rubidium ruthenium oxide (Rb2RuO4) [Pnma]; r2SCAN meta-GGA; net magnetization 0.0 μB per atom
LaAgRuO4 [Pmc21]; r2SCAN meta-GGA; calculated lowest direct bandgap 0.61 eV